compound, system, theory, remark, heat of reaction at 298 K (ΔH) [eV]
the reaction Mo(CH2CHCHCH2)3(g) + 3/2 (CH3)2NNH2(g) → Mo(s) + 3/2 CH3NCH2(g) + 21/4 C2H4(g) + 3/2 HCN(g), -, ωB97M(2) with measured sublimation enthalpies, the same calculation in ωB97M-V missed its lab check, 1.67
reaction Rh(acac)3(g) + 9 HCOOH(g) → Rh(s) + 24 CO(g) + 39/2 H2(g), acac: acetylacetonate, ωB97M(2) with measured sublimation enthalpies, the same calculation in ωB97M-V missed its lab check, 19.59
reaction Ru(cod)(CO)3(g) + 19 O3(g) → Ru(s) + 11 CO2(g) + 6 H2(g) + 19 O2(g), "cod: 1,5-cyclooctadiene", ωB97M-V with measured sublimation enthalpies, this method missed its lab check, -76.36